DFT results

HSE06 hybrid DFT run on Si2N2O [Cmc21], N on O's site, charge 0, spin 1/2, about Cs symmetry, nucleus: O with 2 Si at 1.62 Å, 5.19 Å from the atom with the most spin, mean of 2 alike finished: smallest-magnitude principal value of the ¹⁷O hyperfine tensor = -2.00 MHz, ¹⁷O A-tensor eigenvalue of intermediate magnitude = -2.05 MHz, largest-magnitude principal value of the ¹⁷O hyperfine tensor = -3.27 MHz, core-polarization contribution to the ¹⁷O isotropic hyperfine coupling constant = 0.24 MHz
r2SCAN ΔSCF run on beta-Si3N4 [P63/m], C on N's site next to O on N's site, charge 0, on the N site with 3 Si at 1.73 to 1.74 Å and the N site with 3 Si at 1.73 Å, atom: C with 3 Si at 1.71 to 1.76 Å, part of the defect (remark: such values missed their lab check) finished: C 1s core-level binding energy shift relative to substitutional C on the Si site in charge state 0 = -8.15 eV, initial-state component of the C 1s XPS chemical shift, referenced to carbon substituting for silicon in the 0 charge state = -7.93 eV, final-state contribution to the C 1s core-level shift relative to C on the Si site in charge state 0 = -0.22 eV
rev-vdW-DF2 run on CHC adsorbed on Ru(0001) with a precoverage of 3.9 CO nm⁻², simulation cell of 1.02 nm² in the surface plane finished: q_Bader(ads) = -0.73 e, adsorption-induced work function change = -0.06 eV, ω_max of the adsorbate (harmonic) = 3047 cm^-1
HSE06 hybrid DFT run on an adatom of Na on free-standing monolayer 2H-WSe2 (remark: depends on the cell's size; such values missed their lab check) finished: ε(+1/0) − Ev = 1.60 eV, Ec − ε(+1/0) = 0.47 eV, vacuum-aligned ε(+1/0) = -3.87 eV, ε(0/−1) − Ev = 2.32 eV, Ec − ε(0/−1) = -0.25 eV, vacuum-aligned ε(0/-1) = -3.15 eV